DFT results

Task: estimate the PET-OMat-S (machine-learned potential) result for Bi substituting for Se (next to 3 Cd and 3 Mg) in MgCd2SSe2 (space group P3m1) (1 in 18).
Answer: substitution energy 2.77 eV